compound, system, theory, remark, result
amorphous Ga-Zn oxide (Ga:Zn = 2:1), "O atom (bonded to 2 Ga and 1 Zn at 1.80 to 2.01 Å), defect-free, quenched sample 6", LAK on r2SCAN geometries, such values missed their lab check; a learned potential made the glass, oxygen-17 quadrupolar coupling C_Q 5.45 MHz
InGaZnO4 in the amorphous phase, "O atom (bonded to 2 In and 1 Zn; to 2 In and 2 Ga without the defect; 3.24 Å from the defect) at an O vacancy holding one H (charge -1; as H on metal; the missing O was bonded to 1 In and 2 Ga; nearest metals Ga at 1.7 Å, Ga at 1.8 Å, In at 2.4 Å, Zn at 2.8 Å and Zn at 3.2 Å)", LAK on r2SCAN geometries, "such values missed their lab check; a learned potential made the glass; metals trap two of the electrons, and in HSE06 such forms are almost never as stable as charge +1", oxygen-17 quadrupolar coupling C_Q -3.36 MHz
amorphous In-Zn oxide (In:Zn = 5:1), "O atom (bonded to 2 In and 1 Zn; 3.80 Å from the defect) at interstitial H (charge -1; as a hydroxyl; nearest metals Zn at 2.3 Å, Zn at 2.6 Å, In at 2.7 Å, In at 2.7 Å and In at 3.0 Å)", r2SCAN meta-GGA, "such values missed their lab check; a learned potential made the glass; it may ionize in a larger cell; metals trap two of the electrons, and in HSE06 such forms are almost never as stable as charge +1; includes a lasting rearrangement of the glass", oxygen-17 quadrupolar coupling C_Q 3.32 MHz; quadrupolar asymmetry 0.56
amorphous In-Zn oxide (In:Zn = 1:2), "O atom (bonded to 4 In; 3.46 Å from the defect) at an O vacancy (charge +2; the missing O was bonded to 1 In and 3 Zn; nearest metals Zn at 1.6 Å, Zn at 2.2 Å, Zn at 2.2 Å, In at 3.2 Å and In at 3.3 Å)", r2SCAN meta-GGA, such values missed their lab check; a learned potential made the glass; includes a lasting rearrangement of the glass, oxygen-17 quadrupolar coupling C_Q -3.55 MHz; quadrupolar asymmetry 0.33